Computed values

| crystal | case | method | remark | result |
|---|---|---|---|---|
| bare β-Si3N4(0001) | P atom (bonded to 3 H, and to Si of the surface) of intact adsorbed PH3, coverage 0.67 per nm² | PBEsol ΔSCF on r2SCAN+rVV10 geometries | not checked against measurements; the surface is metastable, as it has a lower form; at best metastable, as a reacted form is lower | P 2p3/2 CLS relative to P coordinated to 3 H in an isolated PH3 molecule 0.40 eV |
| surface obtained from bare a-InGaZnO4 by exchanging 3.4 O per nm² for 2 Cl apiece | 1.16 nm² surface cell | r2SCAN+rVV10 | a rebuilt layer, which a real surface needn't reach; one patch of a glass that a learned potential made | number of severed backbonds in the slab cell 2 |